K₃Mg₂PaS₆ (C2/m, monoclinic) / r²SCAN / theoretical E_gap 2.34 eV
Cs₂Li₂VTe₄ (C222, orthorhombic) / r2SCAN+rVV10 / magnetization M 0.11 Bohr magnetons per atom